AmZnPO (R-3m) by r2SCAN meta-GGA → nearest neighbours (Am–O) 2.34 Å, nearest neighbours (Zn–P) 2.38 Å